Zn5Te4Se (space group No. 156), interstitial F atom (F_{i}) by r2SCAN+rVV10 → relaxation volume Ω_rel of an interstitial fluorine atom 5.0 Å^3, difference in total cell magnetic moment (with minus without one interstitial F atom) 0.00 μB
Ag6SbF12 (space group R-3) by HSE06 → calculated band gap E_g 0.00 eV
BeCd4Te5 (space group No. 82), carriers: electrons by full matrix elements in PBEsol, on HSE06's bands → electron mobility calculated with full electron–phonon matrix elements 1000 cm² V⁻¹ s⁻¹
AuPd23Sb12Te12 (space group No. 146) by r2SCAN → density 9.12 g/cc, formation energy with respect to competing phases 14 meV atom⁻¹, cohesive energy per atom 3.62 eV atom⁻¹, total DOS at the Fermi energy 0.44 per eV per atom
ZnF2 (space group No. 60) by HSE06 → calculated minimum direct energy gap 6.30 eV; vs experimental value: ZnF2 (P42/mnm): band gap = 7.0 eV
Mg2SrCl6 (space group No. 162) by r2SCAN+U, scaled to measurement → r2SCAN+U-derived photon energy of Mn(II) emission 1.99 eV
Au5Pm3 (space group No. 189) by r2SCAN → density 12.60 g/cc, formation energy with respect to competing phases 30 meV atom⁻¹, total DOS at the Fermi energy 0.59 per eV per atom
Hf7Cr8MnF48 (space group No. 2) by r2SCAN+U → formation energy from the elements -3.47 eV atom⁻¹
Hg8MgSr7S16 (space group No. 2) by HSEsol → formation energy from the elements -1.21 eV atom⁻¹
ZrY3O6 (0001) (space group No. 148) by band alignment in G0W0 (on r2SCAN's bands) (remark: about 0.4 eV less on a face of like energy; the crystal distorts in a learned potential) → G₀W₀ ionisation potential (IP) 3.78 eV, G0W0 electron affinity of the most stable surface 2.87 eV
CuZn2GaS4 (space group I-42m), (110) surface by r2SCAN → surface energy per unit area 0.56 J m⁻²
ScCs3Se3 (space group No. 12) by r2SCAN, harmonic → min. optical phonon freq. at Γ (DFT-r2SCAN, neg. if imag.) 27 1/cm, highest Γ-point phonon frequency without LO-TO splitting (r2SCAN) 318 1/cm, ω_min at cell-doubling q-points (r2SCAN, negative if imaginary) 12 1/cm, phonon ω_min (r2SCAN, negative if imaginary, else 0) 0 1/cm, r²SCAN maximum phonon frequency ω_max 325 1/cm, average phonon frequency (r2SCAN) 101 1/cm
InNaSi2O6 pyroxene by r2SCAN → formation energy from the elements -2.64 eV atom⁻¹
Al17O21N3 (space group No. 1), substitutional Ca on the Al site (Ca_{Al}) by the study of a defect (r2SCAN, against HSE06's band edges, with one trapped carrier's self-interaction removed) → defect formation energy for a midgap Fermi level, minimized over the allowed atomic chemical potentials 2.18 eV
Cd2HgS3 (space group No. 9) by HSE06 with spin-orbit coupling where it matters, averaged at 300 K, over all directions → ⟨m_h*⟩ (HSE06) 0.82 m0
Zr24P8H (1 0 -1) (space group No. 3) by r2SCAN+rVV10 → vacuum work function 3.15 eV
GdNaS2 (space group No. 166) by PBEsol, at the ground state's structure → estimated energy separation from the Ce³⁺ 5d state to the conduction band minimum 0.14 eV
AlCa3Na3P4 (space group No. 186), substitutional C on the P site (C_{P}) by r2SCAN, against HSE06's band edges → donor level below the CBM 1.66 eV, acceptor charge transition level referenced to the VBM 0.83 eV, deepest defect transition level, from the nearer of the VBM and CBM 0.83 eV
Nb2TiC2 (space group No. 166) by r2SCAN+rVV10 → bulk modulus K 241 GPa
eta-Zn2Hf4N by r2SCAN+rVV10 → atomic volume 16.4 Å3/atom
GeSi7 (space group No. 215), interstitial H atom (H_{i}) by r2SCAN, against HSE06's band edges → donor level below the CBM 0.30 eV, deepest defect transition level, from the nearer of the VBM and CBM 0.30 eV, acceptor charge transition level referenced to the VBM 0.67 eV, E_f(H_i⁺, E_F = E_VBM) 1.58 eV
SrSiF6 (space group R-3) by HSEsol → formation energy from the elements -3.72 eV atom⁻¹
CdNi6Y12 (1 1 1) (space group No. 204), slab: large by r2SCAN → E_ads of H2O (r2SCAN) -0.94 eV, E_ads of NH3 (r2SCAN) -1.04 eV, E_ads(H2O) − E_ads(NH3) (r2SCAN) 0.105 eV
YB5O9 (space group No. 14) by HSE06 → calculated minimum direct energy gap 7.43 eV